## Tl4SnTe3 [I4/mcm]
r²SCAN+rVV10 results
density: 8.63 g/cm³
energy above competing phases: 5 meV/atom
cohesive energy: 2.88 eV/atom
experimental value: density = 8.65 g/cm³ (tetragonal, calculated from lattice parameters, X-ray density)

## Ni3CoB2 [Fmm2, No. 42]
r2SCAN results
magnetic moment: 0.00 μB/atom

## Ir2CoFe3 [Cmmm, No. 65]
r2SCAN results
calculated band gap: 0.00 eV

## Ga3In5Tl3AuCs8 [R3c, No. 161]
DD-r²SCANH with spin-orbit coupling results
calculated band gap: 0.97 eV